Crystal, Symmetry, Functional, Number of electrons in occupied 5d states per Ir atom, Ir 5d-band center vs. EF (occupied states) [eV]
La2NiIr3, R-3m, r²SCAN, 8.0, -2.76